Calculated properties

When Fe on the Pt site in PtRhSi (space group F-43m) (site fraction 1/8) is calculated with r²SCAN+rVV10, the electronic DOS in a window of about ±0.4 eV centered on the Fermi energy is 0.337 states/eV per atom, the degree of spin polarisation around E_F is -17.15 %, the net magnetic moment of the simulation cell (spin only) is 3.362 μ_B and the largest single-site spin moment (m_max) is 3.032 μ_B.
We ran HSE06 on CoNb(10-10) surface (space group P63/mmc) (8.6 Å thick film) and found that its electronic DOS in a window of about ±0.2 eV centered on the Fermi energy is 0.658 states/eV per atom.
We ran r²SCAN on In substituting for Zn (site 1 of 2) in Zn3Ta2O8 (space group C2/c) (1 in 6) and found that its length of lattice vector a is 8.942 Å, its b lattice parameter is 8.461 Å, its c lattice constant is 9.633 Å, its ⟨d⟩ from the doped site to its 4 NNs is 2.134 Å and its per-atom volume change ΔV/V_0 is 4.135 %.
When AgPdSrAs2(100) surface (space group P4/nmm) (4.4 Å thick film) is calculated with MS-B86bl (remark: doubtful: it includes the strain energy of another functional's geometry), the specific surface energy is 0.68 J m-2.
When Zn substituting for Al in IrAl2O6 (space group P42/mnm) (1 in 8) is calculated with OFR2, the electronic DOS in a window of about ±0.4 eV centered on the Fermi energy is 0.447 states/eV per atom.
When CuNi2Y (space group R-3m) is calculated with PET-OMat-S (machine-learned potential), the E_form is -0.27 eV atom⁻¹.
When the (100) surface of Ag2SiS3 (space group Cmc21) (5.7 Å film) is calculated with PBEsol, the conduction band minimum below the vacuum level is 3.70 eV.
When a neutral O vacancy (4-fold site) in Co2BaP2O8 (space group R-3) (52-site supercell) is calculated with r²SCAN, the net magnetic moment of the simulation cell (spin only) is 24 μ_B and the largest single-site spin moment (m_max) is 2.665 μ_B.
When Al3TiHf2 (space group P63/mmc) is calculated with r²SCAN, the electronic DOS in a window of about ±0.4 eV centered on the Fermi energy is 0.829 states/eV per atom.
We ran PBEsol on NbY3O7 (space group C2221) and found that its mean electronic dielectric constant ε_∞ is 4.805 and its direction-averaged n(0) is 2.192.
When Sn6V6La(10-11) surface (space group P6/mmm) (4.2 Å thick film) is calculated with BLYP, the electronic DOS in a window of about ±0.2 eV centered on the Fermi energy is 0.959 states/eV per atom, the degree of spin polarisation around E_F is 0.36 % and the largest single-site spin moment (m_max) is 0.573 μ_B.
When MgNi4Ga3 (space group R-3m) is calculated with HSE06, the electronic DOS in a window of about ±0.2 eV centered on the Fermi energy is 0.281 states/eV per atom.
When Pt on the Ge site in LiNbO3-type ZnGeO3 (space group R3c) (site fraction 1/8) is calculated with HSE06, the calculated largest E_g near the Fermi energy is 3.503 eV and the calculated HOMO-LUMO energy gap ΔE_HL is 3.503 eV.
We ran r²SCAN on a neutral Na-on-Ta antisite in Ta2BaNaO6 (space group Cmmm) (pure-element reservoirs, 30-atom supercell) and found that its ΔE_f is 4.19 eV.
When the (11-20) surface of MgYRh4Sb2 (space group R-3m) (4.4 Å film) is calculated with PBEsol, the electronic DOS in a window of about ±0.2 eV centered on the Fermi energy is 0.380 states/eV per atom.
We ran r²SCAN+SOC on a neutral Bi vacancy in Bi2InTi5 (space group C2/c) (pure-element reservoirs, 32-atom supercell) (remark: doubtful: it includes the strain energy of another functional's geometry) and found that its ΔE_f is 1.64 eV.
We ran rVV10 on Sn on the As site in Ga4P2AsSb (space group Pm) (site fraction 1/4) (remark: doubtful: it includes the strain energy of another functional's geometry) and found that its substitution energy is 1.12 eV.
When the (0001) surface of ZrTi2Ni9 (space group R-3m) (6.2 Å film) is calculated with HSE06, the workfunction is 4.87 eV.
We ran PET-MAD-S 1.6 (machine-learned potential) on As on the Ti site (next to 10 Pd and 4 Ti) in Pd5Ti3 (space group P4/mmm) (site fraction 1/12) and found that its substitution energy is 1.01 eV.
When TlAgO2(10-10) surface (space group R-3m) (9.9 Å thick film) is calculated with LDA, the electronic DOS in a window of about ±0.2 eV centered on the Fermi energy is 0.686 states/eV per atom.
When a neutral Ti-on-Zr antisite in Ti3ZrN (space group Pm-3m) (35-site supercell) is calculated with r²SCAN+SOC, the electronic DOS in a window of about ±0.4 eV centered on the Fermi energy is 0.932 states/eV per atom.
When a neutral F vacancy in WPO4F (space group C2/c) (28-site supercell) is calculated with r²SCAN+rVV10, the electronic DOS in a window of about ±0.4 eV centered on the Fermi energy is 0.470 states/eV per atom.
When Sn2Rh2Sr(101) surface (space group I4/mmm) (8.2 Å thick film) is calculated with HSE06, the calculated E_g is 0.00 eV.
When In4Pd(101) surface (space group P4/nbm) (4.3 Å thick film) is calculated with rMS-RPBEl, the electronic DOS in a window of about ±0.2 eV centered on the Fermi energy is 0.401 states/eV per atom.